First-principles data

bilayer with WSi2N4 on top of HfNBr / r2SCAN+rVV10 with HSE06 band edges (remark: this method failed a lab check: barrier for holes) / hole barrier from the lower sheet into the upper: -1.33 eV
R-3m PtCoO2(0001) on P4/nmm PrSF(001) / r2SCAN+rVV10 / shortest distance across: 2.26 Å / interface dipole: 0.421 eV
P6_3/mmc Hf(10-10)/4H SiC(10-10) interface / r2SCAN+rVV10 / shortest distance across: 2.26 Å / interface dipole: -0.980 eV
SiGe(001) contacted by PtSi / r2SCAN with HSE06 band edges / electron barrier: 0.909 eV / hole barrier: 0.126 eV
Fm-3m Ag(111)/Pa-3 PdAs2(100) interface, coincidence cell 3 / r2SCAN+rVV10 / work of separation: 1.70 J/m² / shortest distance across: 2.50 Å / contact potential: -0.602 eV
P6_3/mmc AuSn(10-10) contact on R3m InSe(0001) / r2SCAN+rVV10 with HSE06 band edges (remark: this method failed a lab check: a barrier's change between two metals on one substrate) / electron barrier: -0.170 eV / hole barrier: 1.29 eV
P2/c YTaO4(001)/R-3m CdCN2(01-12) heterostructure / r2SCAN+rVV10 with HSE06 band edges / valence offset (film less substrate): -2.62 eV / conduction offset (film less substrate): -0.587 eV
Fd-3m Ge(110)/F-43m ErNiSb(110) heterostructure, coincidence cell 2 / r2SCAN+rVV10 with HSE06 band edges (remark: 4f levels left out) / valence offset (film less substrate): 0.324 eV / conduction offset (film less substrate): 0.598 eV
bilayer with CaFI on top of In2Se3-tet / r2SCAN+rVV10 / binding energy: 10.2 meV/Å² / spacing: 3.71 Å / interface dipole: -0.0485 eV
Pnma NaMgF3(010)/F-43m GaAs(110) interface / r2SCAN+rVV10 / work of separation: 0.335 J/m² / shortest distance across: 1.90 Å / interface dipole: -1.10 eV
R-3m Sb2Te3(0001)/Pmn2_1 Cu2CdGeS4(010) heterostructure / r2SCAN+rVV10 with HSE06 band edges / valence offset (film less substrate): 1.00 eV / conduction offset (film less substrate): -0.485 eV
Pnma PtSi(011)/I4_1/amd Sn(101) interface / r2SCAN+rVV10 / work of separation: 1.55 J/m² / shortest distance across: 2.63 Å / contact potential: 0.809 eV
F-43m BeTe(110)/F-43m SiGe(110) heterostructure / r2SCAN+rVV10 with HSE06 band edges / valence offset (film less substrate): -0.796 eV / conduction offset (film less substrate): 0.580 eV
CdS(10-10) contacted by Ru2Si / r2SCAN meta-GGA / interface energy: 1.28 J/m²
P6_3/mmc Mg(10-11)/Pm-3m TiTc(110) interface / r2SCAN+rVV10 / work of separation: 2.59 J/m² / shortest distance across: 2.74 Å / contact potential: -0.781 eV
GeH on In2Se3-up / r2SCAN+rVV10 with HSE06 band edges (remark: unreliable, as it has next to no gap) / electron barrier from the lower sheet into the upper: 1.73 eV